DFT results

| crystal | theory | C-C distance in the transition state (breaking bond) [Å] | magnitude of the transition state's imaginary frequency (rigid slab) [cm-1] | net Bader charge on the adsorbate in the transition state [e] | zero-point correction to the forward barrier [eV] |
|---|---|---|---|---|---|
| the reaction CHC(C)C* → CCC* + CH* on Ru(10-15) | rev-vdW-DF2 | 2.02 | 366 | -1.44 | -0.06 |